Calculated properties

According to RPBE//r2SCAN+rVV10, a neutral Bi atom on As's site in clean GaAs(001) with the c(4×4)β reconstruction (1.28 nm² cell) (remark: r2SCAN+rVV10 missed its lab check) has a segregation energy from the eighth atomic layer to the top atomic layer (negative if favourable) of -1.4 eV, a segregation energy from the eighth atomic layer to the second atomic layer (a fourfold site next to two anions) (negative if favourable) of -0.62 eV, a segregation energy from the eighth atomic layer to the second atomic layer (a threefold site next to one anion) (negative if favourable) of -0.98 eV, a segregation energy from the eighth atomic layer to the fourth atomic layer (negative if favourable) of -0.25 eV and a segregation energy from the eighth atomic layer to the sixth atomic layer (negative if favourable) of 0.03 eV.